Task: estimate the HSE06 result for NdPmO2S (space group P3m1) (remark: 4f levels left out).
Answer: computed least direct gap 4.48 eV

Task: estimate the HSE06 result for Sc6WO12 (space group R-3).
Answer: computed band gap 4.7 eV

Q: What does r²SCAN+U give for Ce7TcBr12 (space group R-3)?
A: The mean Bader charge (Ce) is 1.58 e, the mean Bader charge (Tc) is -2.15 e and the mean Bader charge (Br) is -0.74 e.

Q: What does r2SCAN give for NiZn4 (space group #87)?
A: The nearest neighbours (Zn–Zn) is 2.58 Å and the nearest neighbours (Ni–Zn) is 2.59 Å.